With r2SCAN on HSE06 geometries, we obtain for a V$_\text{Ga}$-F$_\text{i}$ pair in gallium nitride (charge -1, spin 1/2, about C1 symmetry, nucleus: N with 3 Ga at 1.91 to 1.93 Å, with the most spin) (remark: in a test radical the isotropic part was over 25% off the all-electron value) an isotropic ¹⁴N hyperfine coupling a of 59.9 MHz and an axial ¹⁴N hyperfine coupling b (A∥ = a + 2b) of 37.1 MHz. Calculations on interstitial N in beta-Si3N4 (P63/m) (charge +2, spin 1/2, about Cs symmetry, nucleus: N with 3 Si at 1.67 to 1.73 Å, 3.67 Å from the atom with the most spin) with r2SCAN on HSE06 geometries (remark: in a test radical the isotropic part was over 25% off the all-electron value) yield an isotropic ¹⁴N hyperfine coupling a of 4.52 MHz and an axial ¹⁴N hyperfine coupling b (A∥ = a + 2b) of 1.48 MHz.